DFT results

the bimolecular gas-phase exchange InHCl$_{2}$ + SiH$_{4}$ → InH$_{2}$Cl + SiH$_{3}$Cl was studied in PBE0-D3(BJ)//ωB97X-D3(BJ) (remark: not checked against measurements), where its enthalpic barrier at 298 K from infinitely separated reactants along the singlet reaction path equals 67.6 kJ/mol.